With r²SCAN, we obtain for an ordered alloy with Sb substituting for 1 of 8 N atoms in aluminum nitride [P63mc] (wurtzite structure, neutral Al8N7Sb cell of symmetry P3m1, in tension along [0001], other stresses relaxed) a bond distance r_Al–N (bond with the largest elongation, ε_tensile = 9.4%) of 2.372 angstrom and a bond distance r_Al–N (bond with the largest elongation, ε_tensile = 10%) of 2.458 angstrom. With BEEF-vdW + harmonic transition-state theory on rescaled rev-vdW-DF2 geometries and vibrations, we obtain for outward migration of B at the Si-terminated (111) face of C54-phase TiSi2 (axes a < b < c, 1.5 B atoms/nm², from its most stable site up to 2.15 Å deep to that on the surface) (remark: not checked against measurements; the clean surface is partly reconstructed) a lg(k/s⁻¹) at 200 °C of 4.5, a lg(k/s⁻¹) at 300 °C of 6.0 and a lg(k/s⁻¹) at 400 °C of 7.0. Calculations on a near-interface N dangling bond with mixed back bonds (two Si, one Ga) for Si3N4 on polar-oriented Al0.25Ga0.75N (1.4 Å into the amorphous Si3N4 from interface 1, the metal face, (0001), of Al0.25Ga0.75N against Si3N4, total charge +1, reaction: N-H + H on an anion → bare N + H2) with HISS + transition-state theory with a kT/h prefactor (remark: one path at one site in one model; a lower spin state wasn't relaxed; not checked against measurements) yield a log10 of the forward rate constant (s⁻¹) from the ZPE-corrected barrier at 125 °C of -53.8 and a log10 of the forward rate constant (s⁻¹) from the ZPE-corrected barrier at 400 °C of -26.3. With PBE0-D3(BJ)//ωB97X-D3(BJ), we obtain for gaseous MoOF3⁻ (triplet, anion of: trifluorooxomolybdenum) (remark: the singlet is spin-contaminated, so the true gap is probably about twice this) an Eel(S = 0) − Eel(S = 1) of 0.30 eV. With r2SCAN+rVV10, we obtain for the reaction La* + 3 F* + 2 SiCl4(g) → La vacancy + LaFCl2(g) + 2 SiFCl3(g) at a top La atom (originally bonded to 9 F) on LaF3(0001) facet (1.33 nm² cell) (remark: this method missed its lab check on which materials etch) a ΔE_overall per atom removed of 5.27 eV. Calculations on an isolated pair of neutral V and Hf atoms (lowest electronic state found, classical scattering by the repulsive part of the potential, V striking Hf at rest, by laboratory energy) with scalar-relativistic r2SCAN (remark: not checked against measurements) yield a nuclear stopping cross-section εn at an incident energy of 129 eV of 173 eV Å², a nuclear stopping cross-section εn at an incident energy of 386 eV of 339 eV Å², a nuclear stopping cross-section εn at an incident energy of 1285 eV of 651 eV Å² and a nuclear stopping cross-section εn at an incident energy of 3856 eV of 1060 eV Å². With LAK on r2SCAN geometries, we obtain for an O atom (bonded to 3 Ga at 1.80 to 2.09 Å) in amorphous Ga-Zn oxide (Ga:Zn = 5:1) (defect-free, quenched sample 2) (remark: such values missed their lab check; a learned potential made the glass) a C_Q(¹⁷O) of 5.68 MHz. With RPBE at r2SCAN's lattice, we obtain for F on O's site in Si2N2O [Cmc21] (charge +1, Cs symmetry) a mean F–Si distance (defect F to 2 Si neighbours) of 1.806 angstrom. Calculations on the surface step Ir(CH2CHCH2)(CO)3* + H* → Ir(CO)3* + CH3CHCH2* on the (211) face of iridium with harmonic transition-state theory on optB88-vdW//rev-vdW-DF2 (remark: the same calculation in rev-vdW-DF2 missed its lab check on barriers; a lower minimum lies just before the saddle; only an estimate, as no saddle converged) yield a common logarithm of the rate constant of the forward reaction in s⁻¹ per site, at 200 °C and unit coverages of 8.5, a common logarithm of the rate constant of the forward reaction in s⁻¹ per site, at 300 °C and unit coverages of 9.6 and a common logarithm of the rate constant of the forward reaction in s⁻¹ per site, at 400 °C and unit coverages of 10.3. With LC-ωPBE-D3(BJ)/SMD//B3LYP-D4 with no outer waters and a literature proton hydration energy, we obtain for the aqueous equilibrium [TiCl(OH)(H2O)4]²⁺ + Cl⁻ + H⁺ ⇌ [TiCl2(H2O)4]²⁺ + H2O (remark: not checked against measurements, and ωB97M-V/SMD's mean absolute error on binding constants is 8.1 log units) a log K at 25 °C of -4.8. With ωB97M-V//ωB97X-D3(BJ), we obtain for the gas-phase dissociative ionization e⁻ + Ru(CO)(CNMe) → Ru(CO)⁺ + CNMe + 2 e⁻ (CNMe: methyl isocyanide) (remark: not checked against measurements; unsure, as CCSD(T) disagrees; a ground state's spin is unsure) an Eth (thermochemical, 0 K) of 8.90 eV. With r2SCAN+rVV10 on rescaled PBEsol geometries, we obtain for the close-packed steps (A and B in turn) on the (0001) surface of Ti [P63/mmc] (unreconstructed, one layer high, from the vicinal (01-14) surface with terraces 5.0 Å wide, mean of two alternating steps) (remark: this method missed its lab check) a step formation energy E_step per unit cell along the step of 263 meV and a step energy per unit length of 89.9 meV/Å. With r²SCAN, we obtain for Sc at the Σ5 (310)[001] symmetric tilt grain boundary in fcc Cu (one solute atom per 0.81 nm²) (remark: not checked against measurements) a segregation energy to the free surface, referenced to a substitutional solute in bulk Cu, most favourable site on either fracture surface (negative favours segregation) of -0.71 eV. Calculations on the reaction SiH3(g) + Cl* → SiH3Cl(g) (abstraction by a radical) at a surface Si atom on Cl:Si(111) surface (1.15 nm² cell) with transition-state theory on rev-vdW-DF2//r2SCAN+rVV10 (remark: r2SCAN+rVV10 missed its lab check on barriers; a barrierless path may exist) yield a log10 reaction rate (s⁻¹ per free site, from the gas, 1 Torr, 400 °C) of 4.6, a log10 reaction rate (s⁻¹ per free site, from the gas, 1 Torr, 600 °C) of 4.6, a log10 reaction rate (s⁻¹ per free site, from the gas, 1 Torr, 800 °C) of 4.6 and a log10 reaction rate (s⁻¹ per free site, from the gas, 1 Torr, 1000 °C) of 4.6. With r2SCAN + Landauer transport, we obtain for the (110) twin boundary in B20 CoSi (remark: this method missed its lab check on pure metals' clean boundaries; a lower structure may exist; sensitive to the cell, as the crystal has few channels; may not be converged) an ASR (area-specific resistance) of 44.3 fΩ m², an electron reflection coefficient R (mean) of 74.5 % and a G/A (Landauer) of 0.01684 ×10¹⁵ S/m². With ωB97X-D3(BJ), we obtain for gaseous PtF3 (name: platinum trifluoride) a Pt partial atomic charge (Hirshfeld) of 0.73 e, a lowest Hirshfeld (stockholder) charge at any one fluorine centre of -0.25 e, a most positive F net atomic charge by Hirshfeld partitioning of -0.23 e, an unpaired spin population on platinum from Hirshfeld analysis of 0.71, a lowest Hirshfeld spin population among the fluorine atoms of -0.01 and a maximum Hirshfeld spin population on a single F atom of 0.15.